First-principles data

## Cs3Mo2Cl9 in P63/mmc, (21-30) surface
r2SCAN+U+rVV10 results
E_surf: 0.22 J m⁻²

## Mn₃Hf in P3m1, no. 156, NM calculation
r²SCAN results
calculated VBM–CBM gap: 0.00 eV

## (011̄5) Tm₃S₂ surface in R3̄m, no. 166
RPBE results
nitrogen adsorption energy calculated with the RPBE functional: -2.75 eV

## GaIn₁₆Sc₁₅O₄₈ in R3, no. 146
r2SCANh results
calculated VBM–CBM gap: 4.64 eV

## (0001) InZr₂N MAX phase surface
LDA results
E_surf: 1.99 J m⁻²

## Co₅Mg₂B₄ in Fmmm, no. 69
r²SCAN results
calculated VBM–CBM gap: 0.00 eV

## AlNb in Cmmm, no. 65
r²SCAN results
mean atomic volume: 16.7 Å³/atom

## (011) K₆Si₂O₇ surface in P2₁/c, no. 14
r²SCAN results
E_surf: 0.51 J m⁻²